First-principles data

| Crystal | Symmetry | Method | Result |
|---|---|---|---|
| Pd2Ba3Sb4 | C2/m | r²SCAN+rVV10 | stiffness matrix element C11 69.0 GPa; stiffness matrix element C12 39.3 GPa; stiffness matrix element C13 24.0 GPa; stiffness matrix element C22 107 GPa; stiffness matrix element C23 30.4 GPa; stiffness matrix element C33 93.0 GPa |
| Y2Ni3Ge2 | C2/m | r²SCAN | stiffness matrix element C44 62.5 GPa; stiffness matrix element C55 42.4 GPa; stiffness matrix element C66 55.0 GPa; stiffness matrix element C15 -1.8 GPa; stiffness matrix element C25 -18.1 GPa; stiffness matrix element C35 13.0 GPa |